Computed values

In5As3Se3 (#25) by HSEsol => calculated band gap Eg 0.8 eV
Ca2Al7(01-18) surface (#166) by r2SCAN meta-GGA => electron work function 3.5 eV
DyCo4In (F-43m) by r2SCAN meta-GGA => E_f -0.1 eV atom⁻¹
Ag16HgGa8Al7Te32 (I-4) by r2SCAN+rVV10 => E_f -0.3 eV atom⁻¹
Ba15CaCu8O24 (#5) by HSE06 hybrid DFT => calculated band gap Eg 2.6 eV
Zn2Si2SbAs3(001) surface (#5), different surface termination by r2SCAN+rVV10 (remark: may be polar) => surface energy γ 1.0 J m⁻²
SrInP (#129) by r2SCAN meta-GGA => E_f -0.9 eV atom⁻¹
DyAl3C3 (P63/mmc) by r2SCAN meta-GGA => E_f -0.4 eV atom⁻¹
Cu3Au-type MnNi3(111) surface by r2SCAN meta-GGA => r²SCAN adsorption energy of H -0.66 eV, r²SCAN adsorption energy of Cl -1.64 eV, difference in adsorption energies (H minus Cl) at the r²SCAN level 0.98 eV
Ni2Bi3 (#12) by r2SCAN meta-GGA => volumetric mass density 11.32 g/cc, energy relative to the most stable decomposition products 87 meV per atom, cohesive energy per atom 3.14 eV atom⁻¹, DOS at EF 0.52 per eV per atom
CuIn31P32 (P-43m) by r2SCAN+rVV10 => magnetic moment 0.0 Bohr magnetons per atom
Cd5TeSe4 (#156) by the study of doping limits (r2SCAN+rVV10, against HSE06's band edges) => n-type pinning energy below the CBM -0.65 eV, p-type pinning level E_pin − E_VBM -0.65 eV, lower of the n-type and p-type doping limits -0.65 eV
Mg4NiPb (#71) by r2SCAN meta-GGA => calculated band gap Eg 0.0 eV
Ba2IrO5 (Pnma) by r2SCAN meta-GGA => volumetric mass density 7.53 g/cc, energy relative to the most stable decomposition products -19 meV per atom, cohesive energy per atom 5.24 eV atom⁻¹
CdBeO2 (#122) by r2SCANh => E_f -2.0 eV atom⁻¹
NaTa3O8 (#72) by r2SCAN meta-GGA => E_f -3.0 eV atom⁻¹